Computed values

Calculations on Pt<sub>3</sub>Cd<sub>2</sub>Cu [P-3m1] with PBEsol yield a density of states N(E) averaged over approximately E<sub>F</sub> ± 0.2 eV of 0.545 states/eV per atom, a G<sub>VRH</sub> of 52.60 GPa, a Hill Young's modulus E<sub>H</sub> of 144.1 GPa, a single-crystal elastic constant C11 of 262.8 GPa, a single-crystal elastic constant C12 of 131.0 GPa and a single-crystal elastic constant C13 of 149.2 GPa.
With MS-PBEl, we obtain for Nb<sub>2</sub>Au [P4/nmm] a density of states N(E) averaged over approximately E<sub>F</sub> ± 0.2 eV of 0.821 states/eV per atom.
Calculations on Ru<sub>3</sub>Zn [P-6m2] (+2% biaxial strain in the (10-10) plane, other dimensions held) with r2SCAN+SOC yield a density of states N(E) averaged over approximately E<sub>F</sub> ± 0.2 eV of 0.578 states/eV per atom and a mean carrier speed at the Fermi energy of 5.015 10⁵ m/s.
With AM05, we obtain for MgYAu<sub>2</sub>Cd<sub>2</sub> [P-3m1] (+1.5% biaxial strain in the (0001) plane) a density of states N(E) averaged over approximately E<sub>F</sub> ± 0.2 eV of 0.500 states/eV per atom, a total energy per atom referenced to zero strain of 5.715 meV atom⁻¹ and an average in-plane normal stress (+ tensile, − compressive) of 2.894 GPa.